Calculated properties

We ran SOGGA11 on Ag5Au3O8 (P-1) and found that its average DOS within approximately ±0.4 eV of the Fermi level is 0.312 states/eV per atom.

We ran GGA-PBEsol on the point defect Hf_Ta (next to 4 Ir and 4 Mo) in IrMo3Ta4 (Pmmm) (6.25% Hf substitution) and found that its average DOS within approximately ±0.4 eV of the Fermi level is 0.547 states/eV per atom.

When the point defect V_Zr× in GaIn2Zr (I4/mmm) (supercell of 36 atoms) is calculated with GGA-PBEsol, the average DOS within approximately ±0.4 eV of the Fermi level is 0.366 states/eV per atom.

We ran r2SCAN meta-GGA on the point defect Ag_Pt in CuPdPt2Sc4 (R-3m) (site fraction 1/8) and found that its average DOS within approximately ±0.4 eV of the Fermi level is 0.610 states/eV per atom.

We ran r2SCAN meta-GGA on the point defect Ta_Hf in C15 Fe2Hf (12.5% Ta substitution) and found that its average DOS within approximately ±0.4 eV of the Fermi level is 0.507 states/eV per atom, its spin polarisation of the electronic states near the Fermi level is -0.75 %, its total spin moment ms of the cell is 29.27 μB and its largest local magnetic moment (spin contribution) is 2.433 μB.

We ran rVV10 on the point defect In_Sn (site 1 of 3) in Sn5Te6 (C2/m) (site fraction 1/15) and found that its average DOS within approximately ±0.4 eV of the Fermi level is 0.498 states/eV per atom.

When the point defect C_i× in Al5Ba5In (P-6m2) (supercell of 33 atoms) is calculated with r²SCAN+SOC, the average DOS within approximately ±0.4 eV of the Fermi level is 0.611 states/eV per atom.

We ran r²SCAN+SOC on the point defect V_Se× (site 3 of 7) in a sheet of Hf2Se7TeTi2 (supercell of 36 atoms) and found that its average DOS within approximately ±0.4 eV of the Fermi level is 0.394 states/eV per atom.

When Fe3SnC (Pm-3m) is calculated with r2SCAN meta-GGA, the average DOS within approximately ±0.4 eV of the Fermi level is 0.832 states/eV per atom.

We ran r2SCAN meta-GGA on BiLa2Pd4Sb3 (P-4m2) and found that its average DOS within approximately ±0.4 eV of the Fermi level is 0.408 states/eV per atom.

When the point defect Pb_Nb (5-fold site) in BaNb4O6 (P4/mmm) (12.5% Pb substitution) is calculated with r²SCAN-L, the average DOS within approximately ±0.4 eV of the Fermi level is 0.233 states/eV per atom.

We ran SG4 on the point defect V_S× (next to 2 Mo and 1 W) in MoSTe3W (Pm) (supercell of 24 atoms) and found that its average DOS within approximately ±0.4 eV of the Fermi level is 0.399 states/eV per atom.

We ran GGA-PBEsol on the point defect B_i× in GaHf3N2 (P6_3/mmc) (supercell of 48 atoms) and found that its average DOS within approximately ±0.4 eV of the Fermi level is 0.301 states/eV per atom.

We ran TM on the point defect Pd_Rh in L12 NbRh3 (16.7% Pd substitution) and found that its average DOS within approximately ±0.4 eV of the Fermi level is 0.635 states/eV per atom.

When a neutral O vacancy (5-fold site) in Ca2IrO4 (Cmmm) (28-atom cell) is calculated with HSE06 hybrid DFT, the average DOS within approximately ±0.4 eV of the Fermi level is 0.290 states/eV per atom.

When the point defect Ga_Ti in titanium disilicide (P3_212) (site fraction 1/9) is calculated with GGA-PBEsol, the average DOS within approximately ±0.4 eV of the Fermi level is 0.397 states/eV per atom.

We ran SG4 on the point defect Se_S× (site 4 of 6) in MoS3SeTa (P3m1) (supercell of 36 atoms) and found that its average DOS within approximately ±0.4 eV of the Fermi level is 0.361 states/eV per atom.

We ran DFT-LDA on AsNi5Se2 (Fmmm) and found that its average DOS within approximately ±0.4 eV of the Fermi level is 0.771 states/eV per atom.

When HfInPd2 (P4/mmm) (+1.6% biaxial strain in the (001) plane, indexed on the ordered cell) is calculated with LDA+SOC, the average DOS within approximately ±0.4 eV of the Fermi level is 0.550 states/eV per atom.

When Ga2IrSc (P2_1/m) is calculated with optB88-vdW, the average DOS within approximately ±0.4 eV of the Fermi level is 0.569 states/eV per atom.

When the point defect V_Pd× (site 1 of 3) in CaCu6Pd6 (C2/m) (supercell of 26 atoms) is calculated with HSE03, the average DOS within approximately ±0.4 eV of the Fermi level is 0.231 states/eV per atom.

We ran MS-B86bl on the point defect Hg_In (site 3 of 3) in Au4In5Sn3 (I-42m) (20% Hg substitution) and found that its average DOS within approximately ±0.4 eV of the Fermi level is 0.318 states/eV per atom.

We ran rev-vdW-DF2 on diplatinum silicide (P31m) and found that its average DOS within approximately ±0.4 eV of the Fermi level is 0.194 states/eV per atom.

We ran DFT-LDA on InBi4Te7 (P-3m1) and found that its average DOS within approximately ±0.4 eV of the Fermi level is 0.229 states/eV per atom.